{"formula": "NiCdO2", "sg": "Pmmm, #47", "case": "keeping the MgNiO2 lattice", "xc": "LDA+U", "highest spin magnetic moment among all atomic sites [μ_B]": 1.619}
{"formula": "Co6NiGe", "sg": "P-6m2, #187", "xc": "r²SCAN", "bulk elastic modulus [GPa]": 192}
{"formula": "Nb4Mo3Co2", "sg": "P-3m1", "xc": "PET-OMat-S (machine-learned potential)", "average volume per atom [Å³/atom]": 15.8}
{"formula": "Ge2S3H2", "sg": "R-3, #148", "case": "P = 6 GPa", "xc": "HSE06+D3", "volume change [%]": -23.54}